| Compound | Space group | System | Theory | Remark | Electron affinity χ [eV] | lab value |
|---|---|---|---|---|---|---|
| TlAlSSe | R3m | (11-20) surface, 3.7 Å film | PBE | - | 3.98 | - |
| SiGe | P63/mmc | (0001) surface, 6.4 Å film, hydrogen-capped | PBEsol | - | 3.35 | - |
| GaInNSb (11-20) | R3m | 7.8 Å film | PBEsol | - | 4.39 | - |
| CuPt-ordered AsGa2Sb (11-20) | - | 8.3 Å film | PBE | - | 3.85 | - |
| hexagonal gallium telluride | P6_3/mmc | 2D sheet, 1 layer | r2SCAN+D3(BJ) | - | 3.67 | - |
| hafnium diselenide | P6_3/mmc | 2D sheet, 1 layer | LDA | - | 5.78 | - |
| Al2GaSb3 (010) | Imm2 | 6.5 Å film | r2SCAN | - | 4.69 | - |
| InO3Sc (11-20) | R3c | 10.8 Å film | HSE03 | - | 4.11 | - |
| In2SeTe | R3m | 2D sheet, 2 layers | HSE06@PBE | doubtful | 4.05 | - |
| S4SnTi (110) | Imma | 12.5 Å film | PBEsol | - | 5.57 | - |
| Se5Te (100) | C2 | 15.8 Å film | PBEsol | - | 5.15 | - |
| stishovite (SiO2) | P42/mnm | (001) surface, 4.0 Å film | revPBE | - | 4.85 | SiO2 (amorphous): electron affinity 0.9 eV (298 K) |
| indium monotelluride | P6_3/mmc | 2D sheet, 1 layer | HSE06 | - | 3.58 | - |
| potassium chloride | - | thin (110)-oriented layer, about 8 Å thick, with Rb for the outermost K | PBEsol | - | 1.18 | - |
| GaInS2 | P-3m1 | 2D sheet, 3 layers | HSEsol | doubtful | 4.13 | - |
| chalcopyrite magnesium silicon nitride (110) | - | 4.9 Å film | PBEsol | - | 3.04 | - |